Relaxed structures from a DFT study of an adlayer of CH3C on Al/Cu-terminated η2-CuAl(001) (axes b < c < a)

They can include metastable forms and reference structures, such as a clean host or a free molecule. Learned potentials proposed many of the starting structures, and made any amorphous part.

A slab (Al60C12Cu55H18), relaxed in rev-vdW-DF2 with the first 80 atoms held:
145
Lattice="11.861 0 0 -5.7262 10.3872 0 0 0 27.5" pbc="T T F"
Al 3.222 1.439 6
Cu 5.719 1.651 6.026
Al -0.295 3.516 6
Cu 2.202 3.728 6.026
Al 8.048 5.594 6
Cu -1.315 5.806 6.026
Al 4.531 7.671 6
Cu 7.028 7.883 6.026
Al 1.013 9.749 6
Cu 3.511 9.961 6.026
Al 8.217 1.863 6.053
Al 4.699 3.94 6.053
Al 1.182 6.018 6.053
Al -2.335 8.095 6.053
Al 6.008 10.173 6.053
Cu 1.074 1.818 7.314
Cu 9.417 3.895 7.314
Cu 5.9 5.973 7.314
Cu 2.382 8.05 7.314
Cu -1.135 10.128 7.314
Cu 10.333 1.429 7.399
Cu 6.815 3.507 7.399
Cu 3.298 5.584 7.399
Cu -0.219 7.662 7.399
Cu -3.737 9.739 7.399
Al 5.745 1.694 8.638
Al 2.228 3.772 8.638
Al -1.29 5.849 8.638
Al 7.054 7.926 8.638
Al 3.536 10.004 8.638
Al 2.954 0.985 8.86
Al -0.563 3.063 8.86
Al 7.78 5.14 8.86
Al 4.263 7.217 8.86
Al 0.745 9.295 8.86
Al 0.163 0.276 9.083
Al 8.507 2.353 9.083
Al 4.989 4.431 9.083
Al 1.472 6.508 9.083
Al -2.046 8.586 9.083
Cu 7.436 0.541 10.321
Cu 3.919 2.618 10.321
Cu 0.401 4.696 10.321
Cu -3.116 6.773 10.321
Cu 5.227 8.851 10.321
Cu 4.834 0.152 10.406
Cu 1.317 2.229 10.406
Cu -2.201 4.307 10.406
Cu 6.143 6.384 10.406
Cu 2.625 8.462 10.406
Al 9.552 0.107 11.668
Cu 0.189 0.319 11.694
Al 2.686 0.531 11.72
Al 6.035 2.185 11.668
Cu 8.532 2.397 11.694
Al -0.832 2.608 11.72
Al 2.517 4.262 11.668
Cu 5.015 4.474 11.694
Al 7.512 4.686 11.72
Al -1 6.34 11.668
Cu 1.497 6.551 11.694
Al 3.995 6.763 11.72
Al -4.518 8.417 11.668
Cu -2.02 8.629 11.694
Al 0.477 8.841 11.72
Cu 7.404 0.486 12.982
Cu 3.886 2.564 12.982
Cu 0.369 4.641 12.982
Cu -3.148 6.718 12.982
Cu 5.195 8.796 12.982
Cu 4.802 0.097 13.067
Cu 1.284 2.175 13.067
Cu -2.233 4.252 13.067
Cu 6.111 6.33 13.067
Cu 2.593 8.407 13.067
Al 0.214 0.362 14.305
Al 8.557 2.44 14.305
Al 5.04 4.517 14.305
Al 1.523 6.595 14.305
Al -1.995 8.672 14.305
Al -1.231 5.878 14.52
Al 7.079 7.969 14.489
Al 3.533 10.069 14.519
Al 5.799 1.68 14.588
Al 2.189 3.812 14.588
Al 2.957 0.99 14.727
Al 7.808 5.172 14.848
Al 4.278 7.258 14.848
Al -0.547 3.145 14.869
Al 0.81 9.349 14.869
Cu 4.093 2.914 15.834
Cu -3.832 9.578 16.005
Cu 10.19 1.307 16.056
Cu 6.637 3.391 16.094
Cu 3.282 5.373 16.093
Cu -2.853 7.153 16.061
Cu -0.257 7.478 16.056
Cu 5.432 9.265 16.06
Cu 7.593 0.979 16.207
Cu 0.709 5.045 16.207
Al 0.508 0.931 17.116
Al -1.638 9.204 17.116
Cu 2.982 1.031 17.272
Al 8.752 2.94 17.282
Al 1.866 7.006 17.282
Al 6.963 7.775 17.283
Cu 7.813 5.315 17.438
Al -1.421 5.63 17.359
Cu 4.399 7.332 17.439
Al 3.407 9.783 17.359
Cu -0.488 3.205 17.482
Cu 0.834 9.429 17.483
Al 5.258 4.888 17.791
Al 5.257 2.002 17.899
Al 2.73 3.492 17.898
C 4.889 0.115 18.361
C 1.257 2.259 18.361
C -2.204 4.219 18.456
C 6.201 6.478 18.475
C 2.552 8.415 18.456
C 4.451 3.523 18.959
C 1.077 1.955 19.863
C -1.017 10.2 19.864
C -2.205 4.174 19.984
C 6.324 6.678 19.993
C 2.514 8.393 19.984
H 0.304 1.192 20.068
H -1.334 9.161 20.069
H 3.958 0.47 20.334
H 2.009 1.591 20.329
H 7.379 6.753 20.312
H 5.831 7.609 20.324
H 0.776 2.857 20.424
H 9.763 3.144 20.367
H 8.716 4.573 20.402
H -1.383 4.763 20.427
H 3.296 7.735 20.401
H 1.548 8.02 20.368
H 2.668 9.391 20.429
H -0.075 10.35 20.42
C 4.48 3.58 20.489
H 5.874 5.857 20.572
H 5.511 3.575 20.89
H 3.996 4.492 20.884
H 3.963 2.727 20.959

A slab (Al60C12Cu55H18), relaxed in rev-vdW-DF2 with the first 80 atoms held:
145
Lattice="11.861 0 0 -5.7262 10.3872 0 0 0 27.5" pbc="T T F"
Al 3.222 1.439 6
Cu 5.719 1.651 6.026
Al -0.295 3.516 6
Cu 2.202 3.728 6.026
Al 8.048 5.594 6
Cu -1.315 5.806 6.026
Al 4.531 7.671 6
Cu 7.028 7.883 6.026
Al 1.013 9.749 6
Cu 3.511 9.961 6.026
Al 8.217 1.863 6.053
Al 4.699 3.94 6.053
Al 1.182 6.018 6.053
Al -2.335 8.095 6.053
Al 6.008 10.173 6.053
Cu 1.074 1.818 7.314
Cu 9.417 3.895 7.314
Cu 5.9 5.973 7.314
Cu 2.382 8.05 7.314
Cu -1.135 10.128 7.314
Cu 10.333 1.429 7.399
Cu 6.815 3.507 7.399
Cu 3.298 5.584 7.399
Cu -0.219 7.662 7.399
Cu -3.737 9.739 7.399
Al 5.745 1.694 8.638
Al 2.228 3.772 8.638
Al -1.29 5.849 8.638
Al 7.054 7.926 8.638
Al 3.536 10.004 8.638
Al 2.954 0.985 8.86
Al -0.563 3.063 8.86
Al 7.78 5.14 8.86
Al 4.263 7.217 8.86
Al 0.745 9.295 8.86
Al 0.163 0.276 9.083
Al 8.507 2.353 9.083
Al 4.989 4.431 9.083
Al 1.472 6.508 9.083
Al -2.046 8.586 9.083
Cu 7.436 0.541 10.321
Cu 3.919 2.618 10.321
Cu 0.401 4.696 10.321
Cu -3.116 6.773 10.321
Cu 5.227 8.851 10.321
Cu 4.834 0.152 10.406
Cu 1.317 2.229 10.406
Cu -2.201 4.307 10.406
Cu 6.143 6.384 10.406
Cu 2.625 8.462 10.406
Al 9.552 0.107 11.668
Cu 0.189 0.319 11.694
Al 2.686 0.531 11.72
Al 6.035 2.185 11.668
Cu 8.532 2.397 11.694
Al -0.832 2.608 11.72
Al 2.517 4.262 11.668
Cu 5.015 4.474 11.694
Al 7.512 4.686 11.72
Al -1 6.34 11.668
Cu 1.497 6.551 11.694
Al 3.995 6.763 11.72
Al -4.518 8.417 11.668
Cu -2.02 8.629 11.694
Al 0.477 8.841 11.72
Cu 7.404 0.486 12.982
Cu 3.886 2.564 12.982
Cu 0.369 4.641 12.982
Cu -3.148 6.718 12.982
Cu 5.195 8.796 12.982
Cu 4.802 0.097 13.067
Cu 1.284 2.175 13.067
Cu -2.233 4.252 13.067
Cu 6.111 6.33 13.067
Cu 2.593 8.407 13.067
Al 0.214 0.362 14.305
Al 8.557 2.44 14.305
Al 5.04 4.517 14.305
Al 1.523 6.595 14.305
Al -1.995 8.672 14.305
Al 5.763 1.768 14.46
Al 2.241 3.837 14.533
Al 7.104 7.969 14.533
Al 3.592 10.056 14.461
Al -1.293 5.845 14.59
Al 0.786 9.364 14.754
Al 2.975 1.033 14.856
Al -0.506 3.113 14.853
Al 7.797 5.214 14.854
Al 4.294 7.258 14.857
Cu -0.278 7.563 15.859
Cu 7.664 0.927 16.027
Cu 10.266 1.232 16.028
Cu 6.674 3.354 16.027
Cu 4.101 3.017 16.09
Cu 3.114 5.489 16.116
Cu 5.486 9.202 16.089
Cu -3.732 9.532 16.116
Cu 0.576 5.138 16.152
Cu -2.814 7.141 16.153
Al 0.499 0.781 17.243
Al 5.523 1.356 17.212
Al 8.773 2.808 17.178
Al 5.268 4.972 17.243
Al 3.345 9.647 17.213
Cu 0.859 9.491 17.281
Cu -0.537 3.165 17.443
Al 2.047 3.579 17.383
Cu 7.856 5.213 17.444
Al 6.971 7.68 17.384
Cu 3.02 1.075 17.489
Cu 4.309 7.318 17.49
Al -1.406 5.653 17.814
Al 1.109 7.067 17.914
Al -1.383 8.537 17.914
C 4.673 0.044 18.403
C 1.269 2.132 18.439
C 9.514 4.051 18.441
C 6.094 6.289 18.439
C 2.609 8.268 18.404
C -0.604 7.011 19
C 4.823 0.309 19.916
C 9.372 3.797 19.95
C 2.766 8.525 19.918
C 1.227 2.084 19.968
C 6.085 6.22 19.968
H 5.089 1.354 20.158
H 9.782 2.812 20.238
H 3.563 9.251 20.163
H 8.314 3.801 20.264
H 0.835 1.126 20.352
H 2.227 2.219 20.412
H 0.583 2.878 20.383
H 5.57 5.323 20.351
H 7.108 6.199 20.382
H 5.579 7.092 20.415
H 1.838 8.911 20.372
H -0.127 10.06 20.374
H 3.883 0.095 20.455
C -0.664 6.912 20.525
H 3.016 7.595 20.459
H -1.971 4.548 20.566
H -0.165 6.003 20.909
H -1.702 6.882 20.906
H -0.176 7.767 21.023

A slab (Al60C14Cu55H21), relaxed in rev-vdW-DF2 with the first 80 atoms held:
150
Lattice="11.861 0 0 -5.7262 10.3872 0 0 0 27.5" pbc="T T F"
Al 3.222 1.439 6
Cu 5.719 1.651 6.026
Al -0.295 3.516 6
Cu 2.202 3.728 6.026
Al 8.048 5.594 6
Cu -1.315 5.806 6.026
Al 4.531 7.671 6
Cu 7.028 7.883 6.026
Al 1.013 9.749 6
Cu 3.511 9.961 6.026
Al 8.217 1.863 6.053
Al 4.699 3.94 6.053
Al 1.182 6.018 6.053
Al -2.335 8.095 6.053
Al 6.008 10.173 6.053
Cu 1.074 1.818 7.314
Cu 9.417 3.895 7.314
Cu 5.9 5.973 7.314
Cu 2.382 8.05 7.314
Cu -1.135 10.128 7.314
Cu 10.333 1.429 7.399
Cu 6.815 3.507 7.399
Cu 3.298 5.584 7.399
Cu -0.219 7.662 7.399
Cu -3.737 9.739 7.399
Al 5.745 1.694 8.638
Al 2.228 3.772 8.638
Al -1.29 5.849 8.638
Al 7.054 7.926 8.638
Al 3.536 10.004 8.638
Al 2.954 0.985 8.86
Al -0.563 3.063 8.86
Al 7.78 5.14 8.86
Al 4.263 7.217 8.86
Al 0.745 9.295 8.86
Al 0.163 0.276 9.083
Al 8.507 2.353 9.083
Al 4.989 4.431 9.083
Al 1.472 6.508 9.083
Al -2.046 8.586 9.083
Cu 7.436 0.541 10.321
Cu 3.919 2.618 10.321
Cu 0.401 4.696 10.321
Cu -3.116 6.773 10.321
Cu 5.227 8.851 10.321
Cu 4.834 0.152 10.406
Cu 1.317 2.229 10.406
Cu -2.201 4.307 10.406
Cu 6.143 6.384 10.406
Cu 2.625 8.462 10.406
Al 9.552 0.107 11.668
Cu 0.189 0.319 11.694
Al 2.686 0.531 11.72
Al 6.035 2.185 11.668
Cu 8.532 2.397 11.694
Al -0.832 2.608 11.72
Al 2.517 4.262 11.668
Cu 5.015 4.474 11.694
Al 7.512 4.686 11.72
Al -1 6.34 11.668
Cu 1.497 6.551 11.694
Al 3.995 6.763 11.72
Al -4.518 8.417 11.668
Cu -2.02 8.629 11.694
Al 0.477 8.841 11.72
Cu 7.404 0.486 12.982
Cu 3.886 2.564 12.982
Cu 0.369 4.641 12.982
Cu -3.148 6.718 12.982
Cu 5.195 8.796 12.982
Cu 4.802 0.097 13.067
Cu 1.284 2.175 13.067
Cu -2.233 4.252 13.067
Cu 6.111 6.33 13.067
Cu 2.593 8.407 13.067
Al 0.214 0.362 14.305
Al 8.557 2.44 14.305
Al 5.04 4.517 14.305
Al 1.523 6.595 14.305
Al -1.995 8.672 14.305
Al 5.771 1.735 14.47
Al 2.234 3.836 14.482
Al 3.561 10.064 14.495
Al -1.262 5.871 14.575
Al 7.026 7.952 14.569
Al 2.974 1.045 14.805
Al -0.532 3.091 14.84
Al 7.784 5.13 14.759
Al 4.26 7.253 14.802
Al 0.764 9.313 14.818
Cu -2.985 7.067 15.866
Cu 7.656 0.874 16.035
Cu 4.096 2.99 16.015
Cu 6.716 3.329 16.003
Cu 3.162 5.44 16.046
Cu 5.439 9.193 15.98
Cu -3.679 9.57 16.02
Cu 10.346 1.209 16.107
Cu 0.578 5.089 16.066
Cu -0.365 7.562 16.165
Al 8.784 2.765 17.232
Al 5.231 4.85 17.247
Al 5.612 1.508 17.269
Al 2.026 3.546 17.276
Al 1.783 7.081 17.287
Al 3.421 9.774 17.325
Cu 7.799 5.228 17.366
Cu 4.389 7.3 17.38
Cu 0.728 9.478 17.439
Cu 3.058 1.207 17.497
Cu -0.529 3.209 17.462
Al -1.566 5.683 17.494
Al 6.954 7.693 17.512
Al 0.523 0.53 17.607
Al -1.989 9.027 17.875
C -1.021 7.375 18.315
C -4.147 9.313 18.309
C 1.201 2.211 18.421
C 9.51 4.124 18.393
C 6.047 6.182 18.384
C 2.73 8.342 18.437
C 4.814 0.225 18.462
H 0.588 6.474 19.57
C -0.206 7.257 19.599
C -3.808 9.443 19.823
C 1.177 2.412 19.948
C 9.407 4.117 19.92
C 6.031 6.132 19.916
H 0.283 8.186 19.924
C 5.037 0.437 19.976
C 2.917 8.343 19.953
H 2.363 0.022 20.101
H 6.09 0.678 20.214
H 0.867 3.433 20.229
H -3.127 8.65 20.195
H 3.943 8.636 20.237
H 8.425 3.748 20.267
H 6.498 5.208 20.298
H 5.003 6.157 20.315
H 4.433 1.273 20.37
H 2.167 2.248 20.408
H -1.693 3.462 20.379
H -2.323 5.12 20.363
H -0.884 6.946 20.418
H 6.573 6.973 20.382
H 2.734 7.354 20.405
H -4.736 9.339 20.414
H 0.477 1.726 20.457
H 2.237 9.052 20.457
H -0.951 9.941 20.583

A slab (Al60C14Cu55H21), relaxed in rev-vdW-DF2 with the first 80 atoms held:
150
Lattice="11.861 0 0 -5.7262 10.3872 0 0 0 27.5" pbc="T T F"
Al 3.222 1.439 6
Cu 5.719 1.651 6.026
Al -0.295 3.516 6
Cu 2.202 3.728 6.026
Al 8.048 5.594 6
Cu -1.315 5.806 6.026
Al 4.531 7.671 6
Cu 7.028 7.883 6.026
Al 1.013 9.749 6
Cu 3.511 9.961 6.026
Al 8.217 1.863 6.053
Al 4.699 3.94 6.053
Al 1.182 6.018 6.053
Al -2.335 8.095 6.053
Al 6.008 10.173 6.053
Cu 1.074 1.818 7.314
Cu 9.417 3.895 7.314
Cu 5.9 5.973 7.314
Cu 2.382 8.05 7.314
Cu -1.135 10.128 7.314
Cu 10.333 1.429 7.399
Cu 6.815 3.507 7.399
Cu 3.298 5.584 7.399
Cu -0.219 7.662 7.399
Cu -3.737 9.739 7.399
Al 5.745 1.694 8.638
Al 2.228 3.772 8.638
Al -1.29 5.849 8.638
Al 7.054 7.926 8.638
Al 3.536 10.004 8.638
Al 2.954 0.985 8.86
Al -0.563 3.063 8.86
Al 7.78 5.14 8.86
Al 4.263 7.217 8.86
Al 0.745 9.295 8.86
Al 0.163 0.276 9.083
Al 8.507 2.353 9.083
Al 4.989 4.431 9.083
Al 1.472 6.508 9.083
Al -2.046 8.586 9.083
Cu 7.436 0.541 10.321
Cu 3.919 2.618 10.321
Cu 0.401 4.696 10.321
Cu -3.116 6.773 10.321
Cu 5.227 8.851 10.321
Cu 4.834 0.152 10.406
Cu 1.317 2.229 10.406
Cu -2.201 4.307 10.406
Cu 6.143 6.384 10.406
Cu 2.625 8.462 10.406
Al 9.552 0.107 11.668
Cu 0.189 0.319 11.694
Al 2.686 0.531 11.72
Al 6.035 2.185 11.668
Cu 8.532 2.397 11.694
Al -0.832 2.608 11.72
Al 2.517 4.262 11.668
Cu 5.015 4.474 11.694
Al 7.512 4.686 11.72
Al -1 6.34 11.668
Cu 1.497 6.551 11.694
Al 3.995 6.763 11.72
Al -4.518 8.417 11.668
Cu -2.02 8.629 11.694
Al 0.477 8.841 11.72
Cu 7.404 0.486 12.982
Cu 3.886 2.564 12.982
Cu 0.369 4.641 12.982
Cu -3.148 6.718 12.982
Cu 5.195 8.796 12.982
Cu 4.802 0.097 13.067
Cu 1.284 2.175 13.067
Cu -2.233 4.252 13.067
Cu 6.111 6.33 13.067
Cu 2.593 8.407 13.067
Al 0.214 0.362 14.305
Al 8.557 2.44 14.305
Al 5.04 4.517 14.305
Al 1.523 6.595 14.305
Al -1.995 8.672 14.305
Al 2.288 3.81 14.528
Al 6.999 8.011 14.516
Al 5.691 1.728 14.573
Al -1.254 5.845 14.561
Al 3.598 9.987 14.574
Al 0.744 9.287 14.673
Al -0.514 3.073 14.841
Al 7.759 5.138 14.774
Al 4.313 7.258 14.837
Al 2.96 1.065 14.853
Cu 7.587 0.811 15.819
Cu -2.972 7.1 15.817
Cu 6.792 3.279 16.047
Cu 0.649 5.083 16.047
Cu -0.22 7.509 16.027
Cu 10.136 1.307 16.073
Cu 3.238 5.425 16.091
Cu -3.846 9.595 16.063
Cu 4.203 2.966 16.199
Cu 5.405 9.274 16.203
Al 2.05 7.407 17.087
Al 0.388 0.9 17.236
Al 5.418 4.901 17.246
Cu 0.465 9.509 17.211
Al 7.059 7.689 17.339
Cu 2.968 1.164 17.442
Cu -0.559 3.301 17.428
Al 2.061 3.585 17.362
Cu 7.944 5.229 17.362
Al -1.438 5.869 17.418
Cu 4.536 7.27 17.415
Al -1.973 9.115 17.585
Al 8.765 2.775 17.736
Al 6.205 1.547 17.866
Al 2.978 10.318 17.883
C -0.846 7.62 18.164
C 4.695 0.376 18.314
C 1.27 2.163 18.436
C -2.171 4.37 18.4
C 6.21 6.282 18.398
C 3.117 8.428 18.398
C 7.914 1.447 18.931
H 0.734 6.721 19.434
C -0.061 7.494 19.465
H 0.422 8.425 19.8
C 4.579 0.218 19.853
C -2.13 4.563 19.929
C 6.202 6.23 19.928
C 3.199 8.159 19.901
C 1.249 2.1 19.962
H -2.442 5.581 20.226
H 3.083 7.092 20.162
H -1.724 9.715 20.176
H 5.562 0.148 20.349
H 1.455 1.082 20.336
H 4.06 1.086 20.296
H -1.114 4.415 20.334
H 6.97 5.536 20.308
H 5.234 5.883 20.329
H -0.751 7.19 20.275
H 4.177 8.478 20.303
H 0.264 2.389 20.366
H 1.993 2.768 20.431
H 6.402 7.212 20.392
C 8.011 1.477 20.461
H 9.071 3.866 20.467
H 2.435 8.711 20.478
H 9.055 1.56 20.814
H 7.6 0.569 20.934
H 7.462 2.329 20.903

A slab (Al60C14Cu55H21), relaxed in rev-vdW-DF2 with the first 80 atoms held:
150
Lattice="11.861 0 0 -5.7262 10.3872 0 0 0 27.5" pbc="T T F"
Al 3.222 1.439 6
Cu 5.719 1.651 6.026
Al -0.295 3.516 6
Cu 2.202 3.728 6.026
Al 8.048 5.594 6
Cu -1.315 5.806 6.026
Al 4.531 7.671 6
Cu 7.028 7.883 6.026
Al 1.013 9.749 6
Cu 3.511 9.961 6.026
Al 8.217 1.863 6.053
Al 4.699 3.94 6.053
Al 1.182 6.018 6.053
Al -2.335 8.095 6.053
Al 6.008 10.173 6.053
Cu 1.074 1.818 7.314
Cu 9.417 3.895 7.314
Cu 5.9 5.973 7.314
Cu 2.382 8.05 7.314
Cu -1.135 10.128 7.314
Cu 10.333 1.429 7.399
Cu 6.815 3.507 7.399
Cu 3.298 5.584 7.399
Cu -0.219 7.662 7.399
Cu -3.737 9.739 7.399
Al 5.745 1.694 8.638
Al 2.228 3.772 8.638
Al -1.29 5.849 8.638
Al 7.054 7.926 8.638
Al 3.536 10.004 8.638
Al 2.954 0.985 8.86
Al -0.563 3.063 8.86
Al 7.78 5.14 8.86
Al 4.263 7.217 8.86
Al 0.745 9.295 8.86
Al 0.163 0.276 9.083
Al 8.507 2.353 9.083
Al 4.989 4.431 9.083
Al 1.472 6.508 9.083
Al -2.046 8.586 9.083
Cu 7.436 0.541 10.321
Cu 3.919 2.618 10.321
Cu 0.401 4.696 10.321
Cu -3.116 6.773 10.321
Cu 5.227 8.851 10.321
Cu 4.834 0.152 10.406
Cu 1.317 2.229 10.406
Cu -2.201 4.307 10.406
Cu 6.143 6.384 10.406
Cu 2.625 8.462 10.406
Al 9.552 0.107 11.668
Cu 0.189 0.319 11.694
Al 2.686 0.531 11.72
Al 6.035 2.185 11.668
Cu 8.532 2.397 11.694
Al -0.832 2.608 11.72
Al 2.517 4.262 11.668
Cu 5.015 4.474 11.694
Al 7.512 4.686 11.72
Al -1 6.34 11.668
Cu 1.497 6.551 11.694
Al 3.995 6.763 11.72
Al -4.518 8.417 11.668
Cu -2.02 8.629 11.694
Al 0.477 8.841 11.72
Cu 7.404 0.486 12.982
Cu 3.886 2.564 12.982
Cu 0.369 4.641 12.982
Cu -3.148 6.718 12.982
Cu 5.195 8.796 12.982
Cu 4.802 0.097 13.067
Cu 1.284 2.175 13.067
Cu -2.233 4.252 13.067
Cu 6.111 6.33 13.067
Cu 2.593 8.407 13.067
Al 0.214 0.362 14.305
Al 8.557 2.44 14.305
Al 5.04 4.517 14.305
Al 1.523 6.595 14.305
Al -1.995 8.672 14.305
Al 5.771 1.734 14.471
Al 2.234 3.836 14.483
Al 3.561 10.064 14.495
Al -1.262 5.872 14.575
Al 7.026 7.952 14.569
Al 2.975 1.045 14.805
Al -0.532 3.091 14.84
Al 7.784 5.13 14.758
Al 4.259 7.253 14.802
Al 0.764 9.313 14.818
Cu -2.986 7.067 15.866
Cu 7.656 0.875 16.036
Cu 4.096 2.99 16.015
Cu 6.717 3.329 16.003
Cu 3.162 5.44 16.046
Cu 5.438 9.194 15.98
Cu -3.68 9.57 16.02
Cu 10.346 1.209 16.107
Cu 0.578 5.09 16.066
Cu -0.364 7.562 16.165
Al 8.784 2.765 17.234
Al 5.232 4.85 17.247
Al 5.612 1.51 17.271
Al 2.027 3.547 17.278
Al 1.783 7.083 17.288
Al 3.42 9.775 17.325
Cu 7.799 5.228 17.366
Cu 4.389 7.3 17.38
Cu 0.726 9.48 17.437
Cu 3.057 1.207 17.498
Cu -0.53 3.209 17.461
Al -1.566 5.684 17.494
Al 6.954 7.694 17.512
Al 0.523 0.531 17.606
Al -1.991 9.027 17.874
C -1.022 7.376 18.315
C -4.149 9.315 18.311
C 1.2 2.212 18.421
C 9.51 4.125 18.393
C 6.046 6.183 18.384
C 2.733 8.341 18.438
C 4.814 0.225 18.462
H 0.586 6.474 19.57
C -0.206 7.259 19.598
C -3.811 9.445 19.825
C 1.173 2.412 19.948
C 9.409 4.121 19.921
C 6.028 6.135 19.916
H 0.286 8.188 19.92
C 5.035 0.432 19.976
C 2.92 8.342 19.953
H 2.357 0.024 20.104
H 6.087 0.675 20.217
H 0.865 3.435 20.229
H 3.948 8.629 20.237
H -3.129 8.654 20.197
H 8.436 3.733 20.271
H 6.511 5.219 20.3
H 4.999 6.142 20.313
H 4.428 1.266 20.373
H 2.161 2.245 20.411
H -1.676 3.486 20.381
H -2.341 5.129 20.359
H -0.883 6.952 20.419
H 6.554 6.986 20.382
H 2.732 7.353 20.406
H -4.74 9.337 20.415
H 0.469 1.728 20.455
H 2.244 9.054 20.458
H -0.953 9.934 20.581

A slab (Al60C14Cu55H21), relaxed in rev-vdW-DF2 with the first 80 atoms held:
150
Lattice="11.861 0 0 -5.7262 10.3872 0 0 0 27.5" pbc="T T F"
Al 3.222 1.439 6
Cu 5.719 1.651 6.026
Al -0.295 3.516 6
Cu 2.202 3.728 6.026
Al 8.048 5.594 6
Cu -1.315 5.806 6.026
Al 4.531 7.671 6
Cu 7.028 7.883 6.026
Al 1.013 9.749 6
Cu 3.511 9.961 6.026
Al 8.217 1.863 6.053
Al 4.699 3.94 6.053
Al 1.182 6.018 6.053
Al -2.335 8.095 6.053
Al 6.008 10.173 6.053
Cu 1.074 1.818 7.314
Cu 9.417 3.895 7.314
Cu 5.9 5.973 7.314
Cu 2.382 8.05 7.314
Cu -1.135 10.128 7.314
Cu 10.333 1.429 7.399
Cu 6.815 3.507 7.399
Cu 3.298 5.584 7.399
Cu -0.219 7.662 7.399
Cu -3.737 9.739 7.399
Al 5.745 1.694 8.638
Al 2.228 3.772 8.638
Al -1.29 5.849 8.638
Al 7.054 7.926 8.638
Al 3.536 10.004 8.638
Al 2.954 0.985 8.86
Al -0.563 3.063 8.86
Al 7.78 5.14 8.86
Al 4.263 7.217 8.86
Al 0.745 9.295 8.86
Al 0.163 0.276 9.083
Al 8.507 2.353 9.083
Al 4.989 4.431 9.083
Al 1.472 6.508 9.083
Al -2.046 8.586 9.083
Cu 7.436 0.541 10.321
Cu 3.919 2.618 10.321
Cu 0.401 4.696 10.321
Cu -3.116 6.773 10.321
Cu 5.227 8.851 10.321
Cu 4.834 0.152 10.406
Cu 1.317 2.229 10.406
Cu -2.201 4.307 10.406
Cu 6.143 6.384 10.406
Cu 2.625 8.462 10.406
Al 9.552 0.107 11.668
Cu 0.189 0.319 11.694
Al 2.686 0.531 11.72
Al 6.035 2.185 11.668
Cu 8.532 2.397 11.694
Al -0.832 2.608 11.72
Al 2.517 4.262 11.668
Cu 5.015 4.474 11.694
Al 7.512 4.686 11.72
Al -1 6.34 11.668
Cu 1.497 6.551 11.694
Al 3.995 6.763 11.72
Al -4.518 8.417 11.668
Cu -2.02 8.629 11.694
Al 0.477 8.841 11.72
Cu 7.404 0.486 12.982
Cu 3.886 2.564 12.982
Cu 0.369 4.641 12.982
Cu -3.148 6.718 12.982
Cu 5.195 8.796 12.982
Cu 4.802 0.097 13.067
Cu 1.284 2.175 13.067
Cu -2.233 4.252 13.067
Cu 6.111 6.33 13.067
Cu 2.593 8.407 13.067
Al 0.214 0.362 14.305
Al 8.557 2.44 14.305
Al 5.04 4.517 14.305
Al 1.523 6.595 14.305
Al -1.995 8.672 14.305
Al -1.214 5.876 14.535
Al 7.092 7.956 14.481
Al 3.54 10.048 14.504
Al 5.777 1.692 14.562
Al 2.15 3.836 14.619
Al 2.941 0.995 14.719
Al 7.789 5.155 14.822
Al 4.298 7.246 14.821
Al 0.801 9.333 14.849
Al -0.547 3.211 14.93
Cu 4.076 2.919 15.824
Cu 10.214 1.306 15.986
Cu -2.855 7.106 16.023
Cu 5.45 9.233 16.018
Cu -3.813 9.557 16.005
Cu 7.596 0.93 16.082
Cu 6.613 3.374 16.082
Cu 3.284 5.416 16.061
Cu -0.273 7.519 16.089
Cu 0.832 4.914 16.488
Al 0.479 0.846 17.139
Al -1.606 9.288 17.067
Cu 2.943 1.056 17.253
Al 8.66 2.803 17.287
Al -1.487 5.452 17.325
Al 6.978 7.738 17.262
Al 3.484 9.887 17.342
Cu 7.804 5.267 17.429
Al 1.93 7.049 17.393
Cu 4.428 7.353 17.427
Cu 0.893 9.523 17.533
Cu -0.555 3.066 17.553
Al 5.219 4.893 17.759
Al 5.223 2.032 17.912
Al 2.676 3.482 17.883
C 0.129 6.448 17.887
C 4.902 0.134 18.379
C 1.24 2.195 18.366
C 9.554 4.059 18.445
C 6.226 6.435 18.459
C 2.7 8.528 18.453
C 4.391 3.553 18.948
C -0.164 6.755 19.373
H -1.243 6.809 19.625
H 0.278 7.71 19.698
C 1.102 1.881 19.873
C -1.081 10.281 19.881
C 9.517 4.009 19.973
H 0.268 5.966 20.015
C 6.394 6.601 19.977
C 2.807 8.498 19.981
H 0.336 1.113 20.092
H -1.744 9.422 20.087
H 7.37 7.046 20.245
H 2.046 1.516 20.309
H 9.562 2.971 20.348
H 3.806 8.804 20.338
H 4.185 0.771 20.367
H 0.809 2.777 20.447
H 8.588 4.448 20.375
H -1.507 4.55 20.443
H 5.619 7.258 20.404
H 2.617 7.496 20.405
H -0.139 10.087 20.423
C 4.388 3.697 20.473
H 6.328 5.642 20.514
H 2.083 9.184 20.456
H 4.034 4.693 20.798
H 5.395 3.568 20.91
H 3.738 2.959 20.974
